## AlBMo MAB phase
GGA-PBEsol results
electronic DOS in a window of about ±0.4 eV centered on the Fermi energy: 0.238 states/eV per atom

## NiPdSi4 (space group No. 166), neutral Pd-on-Ni antisite (PdNi), 24-site supercell
GGA-PBEsol results
electronic DOS in a window of about ±0.4 eV centered on the Fermi energy: 0.312 states/eV per atom

## Ge3Li18Si5 (space group No. 156)
PBE+D3(BJ) results
electronic DOS in a window of about ±0.4 eV centered on the Fermi energy: 0.202 states/eV per atom

## FeMo2Ni2 (space group No. 12)
GGA-PBE results
remark: not the ground state
electronic DOS in a window of about ±0.4 eV centered on the Fermi energy: 0.865 states/eV per atom
spin polarization near the Fermi level: 0.48 %
maximum local spin moment: 2.030 Bohr magnetons
energy relative to the composition-weighted average of Fe3Ni2 and Mo3Ni2 in their C2/m forms: 3.097 meV/atom

## W6Zr (space group No. 69)
GGA-PBE results
electronic DOS in a window of about ±0.4 eV centered on the Fermi energy: 0.561 states/eV per atom

## MgCu2-type W2Zr
r²SCAN results
electronic DOS in a window of about ±0.4 eV centered on the Fermi energy: 0.444 states/eV per atom

## Nb2AlC MAX phase (space group P63/mmc), neutral Nb-on-Al antisite, 32-atom cell
r²SCAN results
electronic DOS in a window of about ±0.4 eV centered on the Fermi energy: 0.394 states/eV per atom

## Pb2Pd (space group No. 140), neutral Pd monovacancy (VPd), 24-site supercell
r²SCAN results
electronic DOS in a window of about ±0.4 eV centered on the Fermi energy: 0.452 states/eV per atom

## CSi3 (space group No. 10)
r²SCAN results
electronic DOS in a window of about ±0.4 eV centered on the Fermi energy: 0.139 states/eV per atom

## GeSi3W2 (space group No. 38)
LAK results
electronic DOS in a window of about ±0.4 eV centered on the Fermi energy: 0.109 states/eV per atom

## GeSiTi (space group No. 13)
GGA-PBEsol results
electronic DOS in a window of about ±0.4 eV centered on the Fermi energy: 0.358 states/eV per atom

## InLiO (space group No. 65), neutral In monovacancy (VIn), 24-atom supercell, -0.8% in-plane biaxial strain, (110)-oriented in the ordered crystal's frame
DFT-LDA results
electronic DOS in a window of about ±0.4 eV centered on the Fermi energy: 0.128 states/eV per atom

## In3Pt2Sn (space group No. 160)
GGA-PBEsol results
electronic DOS in a window of about ±0.4 eV centered on the Fermi energy: 0.380 states/eV per atom

## NbO6Sr2Ti (space group No. 87), Ba at the Sr position (BaSr), substituted fraction x = 1/6
GGA-PBEsol results
electronic DOS in a window of about ±0.4 eV centered on the Fermi energy: 0.209 states/eV per atom

## Al2Cu (space group No. 164), Ga at the Al position (GaAl), substituted fraction x = 1/18
GGA-PBEsol results
electronic DOS in a window of about ±0.4 eV centered on the Fermi energy: 0.263 states/eV per atom

## L21 Au2InLu, Al at the In position (AlIn), substituted fraction x = 1/8
AM05 results
electronic DOS in a window of about ±0.4 eV centered on the Fermi energy: 0.367 states/eV per atom

## TaMoCN (space group P3m1), Sb substituting for Ta (site 3 of 3), 16.7% Sb
SCAN results
electronic DOS in a window of about ±0.4 eV centered on the Fermi energy: 0.375 states/eV per atom

## CGe4Si6Sn (space group No. 8)
r²SCAN results
electronic DOS in a window of about ±0.4 eV centered on the Fermi energy: 0.102 states/eV per atom

## AgAuZn2 (space group No. 225), neutral Ag monovacancy (VAg), 32-site supercell
GGA-PBE results
electronic DOS in a window of about ±0.4 eV centered on the Fermi energy: 0.267 states/eV per atom

## Ca3VCAs2 (space group P-6m2), neutral V vacancy, 28-atom cell
GGA-PBE results
electronic DOS in a window of about ±0.4 eV centered on the Fermi energy: 0.600 states/eV per atom
spin polarization near the Fermi level: 10.84 %
total spin moment per cell: 4.511 Bohr magnetons
maximum local spin moment: 0.941 Bohr magnetons

## Ga2Pd3Pt3 (space group No. 69)
vdW-DF-C09 results
remark: doubtful
electronic DOS in a window of about ±0.4 eV centered on the Fermi energy: 0.726 states/eV per atom

## Ru (space group No. 225)
revTPSS results
electronic DOS in a window of about ±0.4 eV centered on the Fermi energy: 1.072 states/eV per atom

## AgSe (space group No. 216)
GGA-PBEsol results
electronic DOS in a window of about ±0.4 eV centered on the Fermi energy: 0.851 states/eV per atom

## AuGa (space group No. 62), Si at the Ga position (SiGa), Si doping level: 25%
revTPSS results
remark: doubtful: the k-mesh, or the interpolation on it, may be too coarse
electronic DOS in a window of about ±0.4 eV centered on the Fermi energy: 0.302 states/eV per atom

## CHfN4Zr4 (space group No. 8), neutral N monovacancy (VN) (site 4 of 4), 30-site supercell
GGA-PBE results
electronic DOS in a window of about ±0.4 eV centered on the Fermi energy: 0.318 states/eV per atom

## FeMnO6Ti2 (space group No. 146), vanadium at the Ti position (site 2 of 2), substituted fraction x = 1/8
GGA-PBEsol results
remark: not the ground state; doubtful: the average over energy may be far from the value at the Fermi level itself, and can even change the other way
electronic DOS in a window of about ±0.4 eV centered on the Fermi energy: 0.488 states/eV per atom
spin polarization near the Fermi level: -55.09 %

## rhombohedral Sb
GGA-PBEsol results
remark: doubtful
electronic DOS in a window of about ±0.4 eV centered on the Fermi energy: 0.161 states/eV per atom

## AlCu2Sn (space group No. 187)
DFT-LDA results
remark: doubtful
electronic DOS in a window of about ±0.4 eV centered on the Fermi energy: 0.331 states/eV per atom

## Cd3In (space group No. 221)
r²SCAN results
electronic DOS in a window of about ±0.4 eV centered on the Fermi energy: 0.322 states/eV per atom

## Br6IrRu (space group No. 162)
vdW-DF-cx results
electronic DOS in a window of about ±0.4 eV centered on the Fermi energy: 0.404 states/eV per atom

## Al8Co4NiPt2Ti (space group No. 44)
r²SCAN results
electronic DOS in a window of about ±0.4 eV centered on the Fermi energy: 0.500 states/eV per atom

## Sn (space group Fm-3m), neutral Sn vacancy, 27-atom cell
GGA-PBE results
remark: doubtful
electronic DOS in a window of about ±0.4 eV centered on the Fermi energy: 0.611 states/eV per atom